DFT results

compound; case; method; remark; In 3d XPS binding energy shift vs. the mean over In atoms in the defect-free film [eV]
low-density non-crystalline InGaZnO4 (mass density 4.75 g/cm³); "In atom (neighbours O at 1.99, 2.03, 2.07 and 2.14 Å; nearest metal Ga at 2.89 Å), non-defective cell, melt-quench realization 7"; HSE06 ΔSCF on r²SCAN geometries; "not checked against measurements; a learned potential made the glass"; 0.42